| crystal | symmetry | case | method | result |
|---|---|---|---|---|
| orthorhombic Fe$_3$B | No. 62 | - | r²SCAN+DMFT at 600 K with a fixed double counting | relative resistivity variation (assumed scattering rate 1/τ → 0.1/τ) 6 %; paramagnetic-state electron thermal conductivity at 600 K from dynamical mean-field theory 14.6 W m-1 K-1 |
| Fe4CoSn | P4/mmm | - | r²SCAN+DMFT at 600 K with a fixed double counting | relative resistivity variation (assumed scattering rate 1/τ → 0.1/τ) 6 %; paramagnetic-state power factor at 600 K from dynamical mean-field theory 0.0 μW/(cm K²); paramagnetic-state electron thermal conductivity at 600 K from dynamical mean-field theory 12.0 W m-1 K-1 |
| Al$_6$Fe$_5$ | No. 71 | - | r²SCAN+DMFT at 600 K with a fixed double counting | relative resistivity variation (assumed scattering rate 1/τ → 0.1/τ) 13 %; paramagnetic-state power factor at 600 K from dynamical mean-field theory 1.0 μW/(cm K²); DMFT-calculated κ$_{el}$ at 600 K 10.5 W m-1 K-1 |
| MoNbO$_4$ | No. 65 | double counting: fixed, bands: r2scan, kelvin: 600 | r²SCAN+DMFT at 600 K with a fixed double counting | relative resistivity variation (assumed scattering rate 1/τ → 0.1/τ) 80 % |